## shorted metal-ferroelectric-metal structure of Pca2_1 Hf$_{0.5}$Zr$_{0.5}$O$_2$(111) with Ru(0001) as top and bottom electrodes, 6 cation planes thick, ordered alloy, hcp Ru strained to fit the film, abrupt single-domain model, polarization counted from cubic fluorite, with In in place of all the outermost cations and 1/2 O removed for each outermost cation at its top interface
RPBE on r2SCAN+rVV10 geometries results
remark: not checked against measurements; such voltages were far off in lab checks, mostly with the wrong sign
built-in potential V$_{bi}$ (n-type Schottky barrier at the top electrode minus that at the bottom, at D = 0): 0.76 V